Crystal, Space group, Theory, Sc 3d projected DOS at the Fermi level (states/eV per Sc atom), Zr 4d projected DOS at the Fermi level (states/eV per Zr atom), C 2p projected DOS at the Fermi level (states/eV per C atom), S 3p projected DOS at the Fermi level (states/eV per S atom)
ScZrCS, "P6_3mc, No. 186", r2SCAN meta-GGA, 0.59, 0.74, 0.097, 0.071